Simulation summary

Q: What does PBEsol give for the step along [1-11] on the (110) surface of WSi2 (C11b structure, unreconstructed, one layer high) (remark: the same calculation in r2SCAN+rVV10 missed its lab check)?
A: The step formation energy per length (extrapolated to an isolated step from terraces 5.9 to 13.7 Å wide) is 99.7 meV/Å.